Calculated properties

Task: estimate the DFT (r2SCAN) result for Au substituting for Si at the Σ19 (331)[1-10] symmetric tilt grain boundary in diamond-cubic Si (substituting on the most open Si site, charge 0, one solute atom per 0.97 nm²) (remark: not checked against measurements).
Answer: solute binding energy relative to a substitutional site in bulk Si, negative if bound -0.64 eV

Q: What does DD-PBE0 give for interstitial O in amorphous InGaZnO4 of low density (5.53 g/cm³) (at a site where it rests at charge 0 as a peroxide ion, with O bonded to Zn at 1.98 Å, In at 2.17 Å, and O bonded to Ga at 1.99 Å, Zn at 2.05 Å, In at 2.57 Å) (remark: a learned potential made the glass; not checked against measurements, and a related check on crystals missed; a single hole may be bound too weakly; one site in one model)?
A: The (0/1−) defect level below the bottom of the conduction band is 0.74 eV, the (1−/2−) defect level below the bottom of the conduction band is 1.96 eV, the acceptor ionization energy (0/1−) is 3.04 eV and the (1−/2−) defect level above the top of the valence band is 1.82 eV.

Task: estimate the PBEsol on r²SCAN geometries result for Ti substituting for Al at the unstable stacking fault for 1/6[11-2] slip on (111) in aluminum (No. 225) (remark: not checked against measurements).
Answer: E_seg at the site nearest the fault plane, negative for binding 0.030 eV

Task: estimate the HSE06 on r²SCAN+rVV10 geometries result for o-ZrO2 (Pca21) with 6.25 cation % Y filled layer by layer into adjacent cation planes stacked along [001] and compensating vacancies at 1.56% of the O positions (zero stress, Zr30Y2O63 supercell, lowest-energy unconstrained polarization switching path found for 32 formula units) (remark: not checked against measurements).
Answer: energy barrier to polarisation reversal, ΔEb 16.8 meV per formula unit